Calculated properties

FeNiHf2O6 [R3] | GGA-PBE | largest spin moment on one atom 3.465 μB
GaAlNP [P2221] | LDA | formation energy -0.65 eV per atom
Ni4GeSi3 [R3], Pd substituting for Ni (next to 1 Ge, 6 Ni and 6 Si), 6.25% Pd | LDA | density of states within about 0.4 eV of the Fermi level 0.394 states/eV per atom
Ti4VN5(001) [Immm, No. 71], 14.8 Å thin film | r²SCAN | surface energy 2.94 J/m²
AgCuAl2 [Pmmm], neutral Al vacancy, 32-atom cell, from the pure elements | GGA-PBEsol | formation energy 0.30 eV
ordered In0.5Ga0.5As [P3m1, No. 156] | HSE | theoretical smallest direct gap 0.415 eV [expt.: In0.5Ga0.5As (alloy, F-43m): band gap = 0.72 eV (polycrystal, 300 K, direct, n = 5e16 to 2.5e18 cm-3, photoconductivity)]
Pd2AuSn2 [P3m1, No. 156], In_Sn defect (6-fold site), on 1 of 12 sublattice sites | GGA-PBEsol | lattice constant a 4.453 Å | lattice constant c 5.563 Å | mean distance from the doped site to its 6 nearest neighbours 2.715 Å | change in volume per atom -0.259 %
In2GaAsP2(010) [Cc, No. 9], 18.5 Å thin film | r²SCAN | mean distance to the nearest neighbour 2.439 Å | distance between the film's outermost nuclei 17.03 Å | shortest distance between two atoms 2.318 Å